First-principles data

Task: estimate the a collision-limit estimate on CCSD(T)//PBE0-D3(BJ) result for the gas-phase reaction BBr3(NMe3) → BBr3 + NMe3 (remark: not checked against measurements).
Answer: log10 of an upper bound on the high-pressure rate constant in s⁻¹ at 200 °C 3.1, log10 of an upper bound on the high-pressure rate constant in s⁻¹ at 300 °C 5.9 and log10 of an upper bound on the high-pressure rate constant in s⁻¹ at 400 °C 7.9

Q: What does a collision-limit estimate on r2SCAN-D4//PBE0-D3(BJ) give for the gas-phase reaction Ag(nacnac) → Ag + nacnac (nacnac: N,N'-dimethyl-2,4-pentanediiminato) (remark: not checked against measurements)?
A: The log10 of an upper bound on the high-pressure rate constant in s⁻¹ at 200 °C is -4.9, the log10 of an upper bound on the high-pressure rate constant in s⁻¹ at 300 °C is -0.9 and the log10 of an upper bound on the high-pressure rate constant in s⁻¹ at 400 °C is 1.8.

Q: What does a collision-limit estimate on PBE0-D3(BJ) give for the gas-phase reaction IrCp(CO)(CNMe) → IrCp(CNMe) + CO (CNMe: methyl isocyanide) (remark: not checked against measurements; a ground state's spin is unsure)?
A: The log10 of an upper bound on the high-pressure rate constant in s⁻¹ at 200 °C is -14.1, the log10 of an upper bound on the high-pressure rate constant in s⁻¹ at 300 °C is -8.3 and the log10 of an upper bound on the high-pressure rate constant in s⁻¹ at 400 °C is -4.3.

Q: What does a collision-limit estimate on r2SCAN-D4//PBE0-D3(BJ) give for the gas-phase reaction Ir(C5Me5)(chd) → Ir(C5Me5) + chd (chd: 1,3-cyclohexadiene) (remark: not checked against measurements)?
A: The log10 of an upper bound on the high-pressure rate constant in s⁻¹ at 200 °C is -26.5, the log10 of an upper bound on the high-pressure rate constant in s⁻¹ at 300 °C is -18.0 and the log10 of an upper bound on the high-pressure rate constant in s⁻¹ at 400 °C is -12.1.

Q: What does a collision-limit estimate on ωB97M(2)//PBE0-D3(BJ) give for the gas-phase reaction Ti(OMe)4(NHMe2) → Ti(OMe)4 + HNMe2 (remark: not checked against measurements; at the collision or kT/h limit)?
A: The log10 of an upper bound on the high-pressure rate constant in s⁻¹ at 300 °C is 13.1.

Task: estimate the a collision-limit estimate on ωB97M(2)//PBE0-D3(BJ) result for the gas-phase reaction CHI3 → CHI2 + I (remark: not checked against measurements).
Answer: log10 of an upper bound on the high-pressure rate constant in s⁻¹ at 200 °C -3.8, log10 of an upper bound on the high-pressure rate constant in s⁻¹ at 300 °C -0.1 and log10 of an upper bound on the high-pressure rate constant in s⁻¹ at 400 °C 2.5

Q: What does a collision-limit estimate on ωB97M(2)//PBE0-D3(BJ) give for the gas-phase reaction TeH(NCO) → TeH + NCO (remark: not checked against measurements; spin-orbit coupling is treated only roughly)?
A: The log10 of an upper bound on the high-pressure rate constant in s⁻¹ at 200 °C is -10.0, the log10 of an upper bound on the high-pressure rate constant in s⁻¹ at 300 °C is -5.3 and the log10 of an upper bound on the high-pressure rate constant in s⁻¹ at 400 °C is -2.0.

Task: estimate the a collision-limit estimate on ωB97M-V//PBE0-D3(BJ) result for the gas-phase reaction Si(iPr)(OMe)3 → Si(OMe)3 + iPr (remark: not checked against measurements).
Answer: log10 of an upper bound on the high-pressure rate constant in s⁻¹ at 200 °C -21.9, log10 of an upper bound on the high-pressure rate constant in s⁻¹ at 300 °C -14.5 and log10 of an upper bound on the high-pressure rate constant in s⁻¹ at 400 °C -9.4

Q: What does a collision-limit estimate on r2SCAN-D4//PBE0-D3(BJ) give for the gas-phase reaction [MoOF4]2 → 2 MoOF4 (remark: not checked against measurements; at the collision or kT/h limit)?
A: The log10 of an upper bound on the high-pressure rate constant in s⁻¹ at 300 °C is 13.1 and the log10 of an upper bound on the high-pressure rate constant in s⁻¹ at 400 °C is 13.1.

Q: What does a collision-limit estimate on PBE0-D3(BJ) give for the gas-phase reaction Mo(CO)5(NMe3) → Mo(CO)4(NMe3) + CO (remark: not checked against measurements)?
A: The log10 of an upper bound on the high-pressure rate constant in s⁻¹ at 200 °C is 0.8, the log10 of an upper bound on the high-pressure rate constant in s⁻¹ at 300 °C is 3.7 and the log10 of an upper bound on the high-pressure rate constant in s⁻¹ at 400 °C is 5.8.

Task: estimate the a collision-limit estimate on PBE0-D3(BJ) result for the gas-phase reaction GeMeF3 → GeF3 + Me (remark: not checked against measurements).
Answer: log10 of an upper bound on the high-pressure rate constant in s⁻¹ at 200 °C -20.4, log10 of an upper bound on the high-pressure rate constant in s⁻¹ at 300 °C -13.6 and log10 of an upper bound on the high-pressure rate constant in s⁻¹ at 400 °C -8.9

Q: What does a collision-limit estimate on r2SCAN-D4//PBE0-D3(BJ) give for the gas-phase reaction ScCl2(NH2) → ScCl2 + NH2 (remark: not checked against measurements)?
A: The log10 of an upper bound on the high-pressure rate constant in s⁻¹ at 200 °C is -27.7, the log10 of an upper bound on the high-pressure rate constant in s⁻¹ at 300 °C is -19.7 and the log10 of an upper bound on the high-pressure rate constant in s⁻¹ at 400 °C is -14.2.

Task: estimate the a collision-limit estimate on r2SCAN-D4//PBE0-D3(BJ) result for the gas-phase reaction HfBr → Hf + Br (remark: not checked against measurements; spin-orbit coupling is treated only roughly; the program warned about an electronic state).
Answer: log10 of an upper bound on the high-pressure rate constant in s⁻¹ at 200 °C -29.9, log10 of an upper bound on the high-pressure rate constant in s⁻¹ at 300 °C -22.2 and log10 of an upper bound on the high-pressure rate constant in s⁻¹ at 400 °C -16.7

Task: estimate the a collision-limit estimate on r2SCAN-D4//PBE0-D3(BJ) result for the gas-phase reaction CHF3 → CF3 + H (remark: not checked against measurements).
Answer: log10 of an upper bound on the high-pressure rate constant in s⁻¹ at 200 °C -29.4, log10 of an upper bound on the high-pressure rate constant in s⁻¹ at 300 °C -21.3 and log10 of an upper bound on the high-pressure rate constant in s⁻¹ at 400 °C -15.6

Q: What does a collision-limit estimate on ωB97M-V//PBE0-D3(BJ) give for the gas-phase reaction Pt(CO)3 → Pt(CO)2 + CO (remark: not checked against measurements)?
A: The log10 of an upper bound on the high-pressure rate constant in s⁻¹ at 200 °C is 8.6, the log10 of an upper bound on the high-pressure rate constant in s⁻¹ at 300 °C is 10.2 and the log10 of an upper bound on the high-pressure rate constant in s⁻¹ at 400 °C is 11.3.

Task: estimate the a collision-limit estimate on PBE0-D3(BJ) result for the gas-phase reaction [Ge(OiPr)2]2 → 2 Ge(OiPr)2 (remark: not checked against measurements; at the collision or kT/h limit).
Answer: log10 of an upper bound on the high-pressure rate constant in s⁻¹ at 400 °C 13.1

Q: What does a collision-limit estimate on CCSD(T)//PBE0-D3(BJ) give for the gas-phase reaction GaI → Ga + I (remark: not checked against measurements; spin-orbit coupling is treated only roughly)?
A: The log10 of an upper bound on the high-pressure rate constant in s⁻¹ at 200 °C is -21.8, the log10 of an upper bound on the high-pressure rate constant in s⁻¹ at 300 °C is -15.5 and the log10 of an upper bound on the high-pressure rate constant in s⁻¹ at 400 °C is -11.0.

Task: estimate the a collision-limit estimate on ωB97M(2)//PBE0-D3(BJ) result for the gas-phase reaction AlMe2Cl(NH3) → AlMe2Cl + NH3 (remark: not checked against measurements).
Answer: log10 of an upper bound on the high-pressure rate constant in s⁻¹ at 200 °C 5.0, log10 of an upper bound on the high-pressure rate constant in s⁻¹ at 300 °C 7.1 and log10 of an upper bound on the high-pressure rate constant in s⁻¹ at 400 °C 8.6

Q: What does a collision-limit estimate on r2SCAN-D4//PBE0-D3(BJ) give for the gas-phase reaction W(NEtMe)5 → W(NEtMe)4 + NEtMe (remark: not checked against measurements)?
A: The log10 of an upper bound on the high-pressure rate constant in s⁻¹ at 200 °C is 1.1, the log10 of an upper bound on the high-pressure rate constant in s⁻¹ at 300 °C is 4.5 and the log10 of an upper bound on the high-pressure rate constant in s⁻¹ at 400 °C is 6.8.

Task: estimate the a collision-limit estimate on ωB97M(2)//PBE0-D3(BJ) result for the gas-phase reaction ZrCl(OH)3 → ZrCl(OH)2 + OH (remark: not checked against measurements).
Answer: log10 of an upper bound on the high-pressure rate constant in s⁻¹ at 200 °C -40.2, log10 of an upper bound on the high-pressure rate constant in s⁻¹ at 300 °C -30.3 and log10 of an upper bound on the high-pressure rate constant in s⁻¹ at 400 °C -23.3

Task: estimate the a collision-limit estimate on ωB97M-V//PBE0-D3(BJ) result for the gas-phase reaction BMe3(PMe3) → BMe3 + PMe3 (remark: not checked against measurements; at the collision or kT/h limit).
Answer: log10 of an upper bound on the high-pressure rate constant in s⁻¹ at 300 °C 13.1 and log10 of an upper bound on the high-pressure rate constant in s⁻¹ at 400 °C 13.1

Q: What does a collision-limit estimate on ωB97M-V//PBE0-D3(BJ) give for the gas-phase reaction SnMe3(NHtBu) → SnMe3 + NHtBu (remark: not checked against measurements)?
A: The log10 of an upper bound on the high-pressure rate constant in s⁻¹ at 200 °C is -13.4, the log10 of an upper bound on the high-pressure rate constant in s⁻¹ at 300 °C is -7.6 and the log10 of an upper bound on the high-pressure rate constant in s⁻¹ at 400 °C is -3.6.

Task: estimate the a collision-limit estimate on ωB97M-V//PBE0-D3(BJ) result for the gas-phase reaction YCl3(OH2) → YCl3 + H2O (remark: not checked against measurements).
Answer: log10 of an upper bound on the high-pressure rate constant in s⁻¹ at 200 °C 3.6, log10 of an upper bound on the high-pressure rate constant in s⁻¹ at 300 °C 5.8 and log10 of an upper bound on the high-pressure rate constant in s⁻¹ at 400 °C 7.3

Q: What does a collision-limit estimate on r2SCAN-D4//PBE0-D3(BJ) give for the gas-phase reaction GaEt3(NH2Me) → GaEt3 + MeNH2 (remark: not checked against measurements)?
A: The log10 of an upper bound on the high-pressure rate constant in s⁻¹ at 200 °C is 9.5, the log10 of an upper bound on the high-pressure rate constant in s⁻¹ at 300 °C is 11.0 and the log10 of an upper bound on the high-pressure rate constant in s⁻¹ at 400 °C is 12.1.

Q: What does a collision-limit estimate on ωB97M-V//PBE0-D3(BJ) give for the gas-phase reaction Co(C2H4)(CO)2(NO) → Co(CO)2(NO) + C2H4 (remark: not checked against measurements; the functionals disagree widely; spin-contaminated)?
A: The log10 of an upper bound on the high-pressure rate constant in s⁻¹ at 200 °C is 9.1, the log10 of an upper bound on the high-pressure rate constant in s⁻¹ at 300 °C is 10.7 and the log10 of an upper bound on the high-pressure rate constant in s⁻¹ at 400 °C is 11.9.

Q: What does a collision-limit estimate on ωB97M-V//PBE0-D3(BJ) give for the gas-phase reaction V(NtBu)Me3 → V(NtBu)Me2 + Me (remark: not checked against measurements)?
A: The log10 of an upper bound on the high-pressure rate constant in s⁻¹ at 200 °C is -7.2, the log10 of an upper bound on the high-pressure rate constant in s⁻¹ at 300 °C is -2.8 and the log10 of an upper bound on the high-pressure rate constant in s⁻¹ at 400 °C is 0.3.

Q: What does a collision-limit estimate on ωB97M(2)//PBE0-D3(BJ) give for the gas-phase reaction RhCp(CO)(SMe2) → RhCp(CO) + Me2S (remark: not checked against measurements; a ground state's spin is unsure)?
A: The log10 of an upper bound on the high-pressure rate constant in s⁻¹ at 200 °C is -1.5, the log10 of an upper bound on the high-pressure rate constant in s⁻¹ at 300 °C is 2.1 and the log10 of an upper bound on the high-pressure rate constant in s⁻¹ at 400 °C is 4.6.

Q: What does a collision-limit estimate on r2SCAN-D4//PBE0-D3(BJ) give for the gas-phase reaction IrF3 → IrF2 + F (remark: not checked against measurements)?
A: The log10 of an upper bound on the high-pressure rate constant in s⁻¹ at 200 °C is -20.2, the log10 of an upper bound on the high-pressure rate constant in s⁻¹ at 300 °C is -13.9 and the log10 of an upper bound on the high-pressure rate constant in s⁻¹ at 400 °C is -9.5.

Q: What does a collision-limit estimate on ωB97M(2)//PBE0-D3(BJ) give for the gas-phase reaction BiMe2(NHtBu) → BiMe2 + NHtBu (remark: not checked against measurements)?
A: The log10 of an upper bound on the high-pressure rate constant in s⁻¹ at 200 °C is -4.6, the log10 of an upper bound on the high-pressure rate constant in s⁻¹ at 300 °C is -0.4 and the log10 of an upper bound on the high-pressure rate constant in s⁻¹ at 400 °C is 2.6.

Task: estimate the a collision-limit estimate on ωB97M-V//PBE0-D3(BJ) result for the gas-phase reaction AlMe2(OiPr) → AlMe2 + OiPr (remark: not checked against measurements).
Answer: log10 of an upper bound on the high-pressure rate constant in s⁻¹ at 200 °C -36.0, log10 of an upper bound on the high-pressure rate constant in s⁻¹ at 300 °C -26.3 and log10 of an upper bound on the high-pressure rate constant in s⁻¹ at 400 °C -19.6

Task: estimate the a collision-limit estimate on ωB97M(2)//PBE0-D3(BJ) result for the gas-phase reaction CoCl2(tmeda) → CoCl(tmeda) + Cl (tmeda: tetramethylethylenediamine) (remark: not checked against measurements).
Answer: log10 of an upper bound on the high-pressure rate constant in s⁻¹ at 200 °C -26.0, log10 of an upper bound on the high-pressure rate constant in s⁻¹ at 300 °C -18.5 and log10 of an upper bound on the high-pressure rate constant in s⁻¹ at 400 °C -13.3

Q: What does a collision-limit estimate on ωB97M-V//PBE0-D3(BJ) give for the gas-phase reaction Mg(acac)2(NMe3) → Mg(acac)2 + NMe3 (acac: acetylacetonato) (remark: not checked against measurements)?
A: The log10 of an upper bound on the high-pressure rate constant in s⁻¹ at 200 °C is 10.7, the log10 of an upper bound on the high-pressure rate constant in s⁻¹ at 300 °C is 12.0 and the log10 of an upper bound on the high-pressure rate constant in s⁻¹ at 400 °C is 12.9.